Simulation summary

According to GGA-PBEsol, the band of the antisymmetric C-H stretch of CH3 bonded to O (2 modes per cell) at the reacting site after the step O-H* + SiMe3(OMe) → O-SiMe2(OMe)* + CH4 on low-cristobalite SiO2(101) (single-silanol coverage: 4.9 nm⁻²) (1.6 nm² cell) (remark: not checked against measurements; the product may have lower forms) has an infrared intensity (per cell, field normal to the surface) of 1.3 km/mol.